1. ScTa3Nb5 (Imm2, orthorhombic): r2SCAN+D3(BJ)+SOC (remark: doubtful: it includes the strain energy of another functional's geometry) E_mix (ref. ScNb8 and ScTa8, both I4/mmm) 1.297 meV per atom